DFT results

We ran rVV10 on a 2D form of tetragonal CdAgSb3 (I4mm, #107) (3-layer-thick film) and found that its cleavage energy is 0.6 J/m2.
We ran PET-OMAD-S+D3(BJ) (machine-learned potential) on a sheet of ZnGa2S4 (R-3m) (2 layers) and found that its cleavage energy is 0.4 J/m2.
We ran rVV10 on a 2D form of monoclinic silicon phosphide (SiP) (C2/m, #12) (2-layer-thick film) and found that its cleavage energy is 0.4 J/m2.
We ran MACE-MPA-0+D3(BJ) (machine-learned potential) on a 2D form of rhombohedral gallium(II) sulfide (GaS) (R-3m, #166) (3-layer-thick film) and found that its cleavage energy is 0.3 J/m2.
We ran DFT (LDA) on a sheet of Al2SeS (P63mc) (3 layers) and found that its cleavage energy is 0.1 J/m2.
We ran r²SCAN+D3(BJ) on a 2D form of tetragonal copper(I) iodide (1 monolayer) and found that its cleavage energy is 0.3 J/m2.
When a sheet of Bi4InSbTe9 (Cm) (1 layer) is calculated with PBE+D3(BJ), the cleavage energy is 0.4 J/m2.
When a 2D form of 2H-WSSe (1 monolayer) is calculated with PET-OMat-S+D3(BJ) (machine-learned potential), the cleavage energy is 0.6 J/m2.